DFT results

r2SCAN on HSE06 geometries run on alpha-Al2O3, F–vacancy defect pair (F_O–Vac_Al), charge -1, spin 1/2, about C1 symmetry, nucleus: Al with 6 O at 1.83 to 1.99 Å, 1.93 Å from the atom with the most spin (remark: the isotropic part lacks core polarization) finished: a_iso(²⁷Al) = -20.4 MHz, ²⁷Al anisotropic hyperfine constant b (A∥ = a + 2b) = 1.02 MHz
r2SCAN on HSE06 geometries run on wurtzite AlN (P63mc, No. 186), Al-site P (P_Al), charge +1, spin 1/2, about Cs symmetry, nucleus: Al with 4 N at 1.86 to 1.93 Å, 3.15 Å from the atom with the most spin, mean of 2 alike (remark: this charge is never the stable one; the isotropic part lacks core polarization) finished: a_iso(²⁷Al) = 26.6 MHz, ²⁷Al anisotropic hyperfine constant b (A∥ = a + 2b) = 1.98 MHz
HSE06 run on rutile SnO2 (P42/mnm), Al on Sn's site, charge +1, spin 1, about C1 symmetry, nucleus: Al with 6 O at 1.84 to 2.10 Å, part of the defect, 2.09 Å from the atom with the most spin (remark: the isotropic part lacks core polarization) finished: a_iso(²⁷Al) = -12.7 MHz, ²⁷Al anisotropic hyperfine constant b (A∥ = a + 2b) = -0.47 MHz
PBEsol on HSE06 geometries run on diamond cubic Si (Fd-3m, No. 227), Al–vacancy pair (Al_Si–Vac_Si), charge -2, spin 1/2, about C2h symmetry, nucleus: Al with 6 Si at 2.70 to 2.74 Å, part of the defect, 2.73 Å from the atom with the most spin (remark: the isotropic part lacks core polarization) finished: a_iso(²⁷Al) = -22.6 MHz, ²⁷Al anisotropic hyperfine constant b (A∥ = a + 2b) = -0.05 MHz